Within r²SCAN, Pb2SnSi3Ge6 in P31m (-2.4% biaxial strain in the (0001) plane) is found to have a mean in-plane stress (negative in compression) of -3.769 GPa.
calcite-type indium(III) borate in R-3c (-1.5% biaxial strain in the (0001) plane) was studied in GGA-PBEsol, where its energy relative to the unstrained structure equals 4.990 meV/atom and its mean in-plane stress (negative in compression) equals -4.863 GPa.
KLaHf2O6 in P4/mmm was studied in PBE0@PBE, where its theoretical direct gap E_g,dir equals 6.182 eV.
Al3PAs2 in Cmc21 was studied in HSE06@PBE, where its theoretical direct gap E_g,dir equals 2.724 eV.